Formula, Symmetry, Case, Theory, Workfunction [eV]
AcInSi (1 1 2), "Imma, No. 74", -, r2SCAN meta-GGA, 3.58
Cs3Cu4Se4, C2/m, (001) surface, DFT (PBE), 1.80
Y₂MgOs (2 1 0), "Fm3̄m, No. 225", -, r2SCAN+rVV10, 3.28
Fe2TiSi, Fm-3m, "(331) surface, no spin", r2SCAN meta-GGA, 4.08
osmium monosilicide (1 1 0), "Pm3̄m, No. 221", -, DFT (PBE), 5.04
PdPtIn (1 0 0), "C2/m, No. 12", -, r2SCAN meta-GGA, 4.43
AcAlSi (1 0 0), "Imma, No. 74", -, r2SCAN meta-GGA, 3.07
Pd₂B (1 0 1), "Pnnm, No. 58", -, r2SCAN+rVV10, 5.17
Pt2BeB2, I4/mmm, (101) surface, DFT (PBE), 4.71
BaPdP, P213, (100) surface, r2SCAN meta-GGA, 3.13
HfMoGe (1 1 2), "Pnma, No. 62", -, r2SCAN meta-GGA, 4.25
RaNi₂Si₂ (0 0 1), "Cmcm, No. 63", nonmagnetic calculation, r2SCAN+rVV10, 1.79
thallium monotelluride (1 0 0), "Fm3̄m, No. 225", -, DFT (PBE), 4.97
Hf₂Bi (0 0 1), "C2/m, No. 12", -, r2SCAN+rVV10, 3.88
YNi₂Ge₂ (1 1 2), "I4/mmm, No. 139", nonmagnetic calculation, r2SCAN meta-GGA, 4.34
beta-tungsten diphosphide (0 1 0), -, -, r2SCAN+rVV10, 5.01
AgTe (1 1 1), "Fm3̄m, No. 225", -, r2SCAN meta-GGA, 5.14
CaLa₂PtGe₂ (1 0 1), "Pnma, No. 62", -, r2SCAN meta-GGA, 2.54
B1 lanthanum antimonide (1 0 0), -, -, DFT (PBE), 3.83
KZrRh₅As₂ (0 0 1), "P4/mmm, No. 123", -, DFT (PBE), 1.39
OsPtSi (0 0 1), "Pnma, No. 62", -, r2SCAN meta-GGA, 4.93
Ca₃Au (0 1 0), "Pnma, No. 62", -, DFT (PBE), 2.69
HfBePb, Cmcm, (010) surface, r2SCAN+rVV10, 4.66
B2 RhZn (1 1 0), -, -, r2SCAN meta-GGA, 4.84